* amorphous SiO2 surface bearing 4.1 OH groups per nm², reaction O-H* + Ru(cymene)(chd) → O-Ru(chd)(cymene·H)* (Ru(cymene)(chd) = (1,3-cyclohexadiene)(p-cymene)ruthenium) at a full inhibitor layer of acetic acid (bound by AcOH + OH* → C2H3O2* + H2O; 3.4 per nm²), less one molecule per cell,, A = 1.45 nm², P = 10 Pa: transition-state theory on optB88-vdW//r2SCAN+rVV10 (remark: not checked against measurements; an unconfirmed saddle; one patch of a glass that a learned potential made; the product can fall back, so it assumes a further step that takes 1 s; the slab has a lower form; with estimated vibrations) log10 of the net rate per site in s⁻¹, ignoring competing reactions (150 °C) -13.7, log10 of the net rate per site in s⁻¹, ignoring competing reactions (250 °C) -14.2, log10 of the net rate per site in s⁻¹, ignoring competing reactions (350 °C) -14.5